Relaxed structures from a DFT study of HfO2 (Pca21); polar orthorhombic structure, axes b < c < a, in tension along [100]

They can include metastable forms, forms that only their symmetry keeps from distorting, and reference structures, such as a clean host or a free molecule. Many lattices were held, and may come from another functional.

The crystal (HfO2), relaxed in r2SCAN with its tensile strain held at 1% and its other strains free:
{"group": "Pca2_1", "cell": {"a": 5.289, "b": 5.01, "c": 5.043}, "sites": [["Hf", "4a", 0.0335, 0.2674, 0.249], ["O", "4a", 0.1329, 0.0703, 0.6101], ["O", "4a", 0.2315, 0.539, 0.9979]]}

The crystal (HfO2), relaxed in r2SCAN with its tensile strain held at 2.5% and its other strains free:
{"group": "Pca2_1", "cell": {"a": 5.368, "b": 4.99, "c": 5.033}, "sites": [["Hf", "4a", 0.0344, 0.7328, 0.2502], ["O", "4a", 0.1335, 0.9314, 0.6098], ["O", "4a", 0.2271, 0.4625, 0.997]]}

The crystal (HfO2), relaxed in r2SCAN with its tensile strain held at 5% and its other strains free:
{"group": "Pca2_1", "cell": {"a": 5.499, "b": 4.97, "c": 5.036}, "sites": [["Hf", "4a", 0.038, 0.2648, 0.2566], ["O", "4a", 0.1365, 0.0604, 0.6066], ["O", "4a", 0.2117, 0.5288, 0.9937]]}

The crystal (HfO2), relaxed in r2SCAN with its tensile strain held at 3.75% and its other strains free:
{"group": "Pca2_1", "cell": {"a": 5.433, "b": 4.976, "c": 5.029}, "sites": [["Hf", "4a", 0.0356, 0.2665, 0.2524], ["O", "4a", 0.1345, 0.0659, 0.6087], ["O", "4a", 0.2214, 0.5348, 0.9959]]}

The crystal (HfO2), relaxed in r2SCAN with its tensile strain held at 4.37% and its other strains free:
{"group": "Pca2_1", "cell": {"a": 5.466, "b": 4.972, "c": 5.03}, "sites": [["Hf", "4a", 0.0365, 0.2659, 0.2539], ["O", "4a", 0.1353, 0.0638, 0.6079], ["O", "4a", 0.2175, 0.5326, 0.9952]]}

The crystal (HfO2), relaxed in PBEsol with its tensile strain held at 1% and its other strains free:
{"group": "Pca2_1", "cell": {"a": 5.277, "b": 5.001, "c": 5.029}, "sites": [["Hf", "4a", 0.0338, 0.268, 0.2478], ["O", "4a", 0.1321, 0.072, 0.611], ["O", "4a", 0.2334, 0.5406, 0.9983]]}

The crystal (HfO2), relaxed in PBEsol with its tensile strain held at 2.5% and its other strains free:
{"group": "Pca2_1", "cell": {"a": 5.355, "b": 4.978, "c": 5.016}, "sites": [["Hf", "4a", 0.0347, 0.268, 0.2485], ["O", "4a", 0.1323, 0.0712, 0.6114], ["O", "4a", 0.23, 0.5398, 0.9971]]}

The crystal (HfO2), relaxed in PBEsol with its tensile strain held at 5% and its other strains free:
{"group": "Pca2_1", "cell": {"a": 5.486, "b": 4.951, "c": 5.006}, "sites": [["Hf", "4a", 0.0366, 0.2667, 0.2522], ["O", "4a", 0.1342, 0.0662, 0.6094], ["O", "4a", 0.2198, 0.5352, 0.9954]]}

The crystal (HfO2), relaxed in PBEsol with its tensile strain held at 7.5% and its other strains free:
{"group": "Pbcn", "cell": {"a": 4.953, "b": 5.616, "c": 5.196}, "sites": [["Hf", "4c", 0, 0.3161, 0.75], ["O", "8d", 0.2256, 0.3981, 0.4263]]}

The crystal (HfO2), relaxed in PBEsol with its tensile strain held at 3.75% and its other strains free:
{"group": "Pca2_1", "cell": {"a": 5.42, "b": 4.962, "c": 5.008}, "sites": [["Hf", "4a", 0.0354, 0.2677, 0.2498], ["O", "4a", 0.1331, 0.0694, 0.6108], ["O", "4a", 0.2261, 0.5384, 0.9965]]}

The crystal (HfO2), relaxed in PBEsol with its tensile strain held at 4.37% and its other strains free:
{"group": "Pca2_1", "cell": {"a": 5.453, "b": 4.956, "c": 5.007}, "sites": [["Hf", "4a", 0.0361, 0.7673, 0.2509], ["O", "4a", 0.1337, 0.5679, 0.6102], ["O", "4a", 0.2231, 0.0369, 0.9959]]}

The crystal (HfO2), relaxed in PBEsol with its tensile strain held at 6.25% and its other strains free:
{"group": "Pca2_1", "cell": {"a": 5.551, "b": 4.951, "c": 5.028}, "sites": [["Hf", "4a", 0.0407, 0.2637, 0.259], ["O", "4a", 0.1381, 0.0575, 0.6063], ["O", "4a", 0.206, 0.5255, 0.9917]]}

The crystal (HfO2), relaxed in PBEsol with its tensile strain held at 5.94% and its other strains free:
{"group": "Pca2_1", "cell": {"a": 5.535, "b": 4.947, "c": 5.014}, "sites": [["Hf", "4a", 0.0387, 0.2652, 0.2558], ["O", "4a", 0.1363, 0.0616, 0.6076], ["O", "4a", 0.2122, 0.5302, 0.9936]]}

The crystal (HfO2), relaxed in PBEsol with its tensile strain held at 5.63% and its other strains free:
{"group": "Pca2_1", "cell": {"a": 5.519, "b": 4.947, "c": 5.011}, "sites": [["Hf", "4a", 0.0379, 0.2658, 0.2545], ["O", "4a", 0.1355, 0.0633, 0.6083], ["O", "4a", 0.215, 0.5321, 0.9942]]}

The crystal (HfO2), relaxed in RPBE with its tensile strain held at 1% and its other strains free:
{"group": "Pca2_1", "cell": {"a": 5.392, "b": 5.088, "c": 5.131}, "sites": [["Hf", "4a", 0.0341, 0.7651, 0.2534], ["O", "4a", 0.1365, 0.5629, 0.6044], ["O", "4a", 0.2208, 0.0323, 0.9992]]}

The crystal (HfO2), relaxed in RPBE with its tensile strain held at 2.5% and its other strains free:
{"group": "Pca2_1", "cell": {"a": 5.473, "b": 5.081, "c": 5.141}, "sites": [["Hf", "4a", 0.0373, 0.7627, 0.2592], ["O", "4a", 0.1389, 0.5559, 0.6022], ["O", "4a", 0.2075, 0.0239, 0.9957]]}

The crystal (HfO2), relaxed in RPBE with its tensile strain held at 1.75% and its other strains free:
{"group": "Pca2_1", "cell": {"a": 5.433, "b": 5.082, "c": 5.131}, "sites": [["Hf", "4a", 0.0351, 0.2357, 0.2554], ["O", "4a", 0.1374, 0.4397, 0.6033], ["O", "4a", 0.2158, 0.9705, 0.9982]]}

The crystal (HfO2), relaxed in RPBE with its tensile strain held at 1.38% and its other strains free:
{"group": "Pca2_1", "cell": {"a": 5.413, "b": 5.084, "c": 5.13}, "sites": [["Hf", "4a", 0.0345, 0.7647, 0.2543], ["O", "4a", 0.1369, 0.5617, 0.6038], ["O", "4a", 0.2185, 0.0311, 0.9988]]}

The crystal (HfO2), relaxed in RPBE with its tensile strain held at 2.13% and its other strains free:
{"group": "Pca2_1", "cell": {"a": 5.453, "b": 5.08, "c": 5.133}, "sites": [["Hf", "4a", 0.036, 0.7637, 0.2569], ["O", "4a", 0.1381, 0.5585, 0.6028], ["O", "4a", 0.2124, 0.0273, 0.9973]]}
